DFT results

| formula | symmetry | system | functional | remark | mean atomic volume [Å³/atom] |
|---|---|---|---|---|---|
| InGa₅P₂Sb₄ | P3m1, no. 156 | - | SOGGA | - | 26 |
| SrMnP | P4/nmm, no. 129 | at 1.5 GPa | HSE06 | doubtful: the cell isn't fully relaxed | 22 |
| Hg4SnS4Te | R3m | - | rev-vdW-DF2 | - | 24 |
| Ag₂SbGaTe₄ | C2, no. 5 | - | PBEsol | - | 33 |
| UBi2O6 | P-3m1 | - | LDA+U | - | 13 |
| MgB₂O₄ (magnesium metaborate) | I4/m, no. 87 | - | SevenNet-l3i5 (machine-learned potential) | - | 10 |
| MgNi2Te3 | P6322 | - | HISS | - | 20 |
| TaWMo₃ | Cm, no. 8 | -2.4% biaxial strain in the (001) plane | EAM (force field) | - | 16 |